r²SCAN+rVV10 run on bare hexagonal La2O3(0001), etch step *OH + *OH → *O + H2O(g) (H2O forming from OH and a neighbouring OH; once the site has reacted with 2 HCl), 1.20 nm² cell (remark: other bonds change too; the initial surface may have a lower form) finished: zero-point correction to the activation barrier = -0.06 eV, zero-point correction to the reaction energy (to the separated products) = -0.06 eV
DD-r²SCAN + one-dimensional multiphonon theory with HSE06 coupling run on α-Al2O3 (R-3c), interstitial Ni, net spin 2 μB at charge +2 and 1 μB at charge +1 (remark: from an extrapolated curve; other routes probably dominate; depends on where the coupling is taken; such values missed their lab check badly, and real capture can be far faster) finished: direct multiphonon capture cross-section at 300 K (electron capture at charge +2) = 4.6e-20 cm²
rev-vdW-DF2 run on the reaction Ir(hfac)(CO)2(g) + 5 NH3(g) → Ir(s) + 2 CO2(g) + 5 HCN(g) + 5/2 H2(g) + 6 HF(g), hfac: hexafluoroacetylacetonate (remark: this method missed its lab check, putting depositions too far uphill) finished: electronic reaction energy = 5.85 eV, reaction free energy with each gas at 1 bar (200 °C) = -1.91 eV, reaction free energy with each gas at 1 bar (300 °C) = -3.29 eV, reaction free energy with each gas at 1 bar (400 °C) = -4.67 eV
rev-vdW-DF2 run on subsurface interstitial H under the Ru(10-10) surface, 1.4 H atoms/nm², most stable site 2.15 to 4.3 Å deep finished: absorption energy (H taken from gaseous ½ H2, negative if exothermic) = 0.39 eV